First-principles data

Compound	Case	Method	Remark	Intrinsic-atomic-orbital (IAO) charge of Zr (ground state) [e]
a-ZrO₂-coated a-Al₂O₃	Zr atom (bonded to 6 O at 2.04 to 2.24 Å; 3.6 Å from the defect's centre; 3.6 Å into the amorphous ZrO2 from the interface) at an O vacancy (charge 0; 4.2 Å into the amorphous ZrO2 from the interface) in a stack	hybrid DFT (HSE06)	one small model of the interface; includes a wider rearrangement of the stack	1.58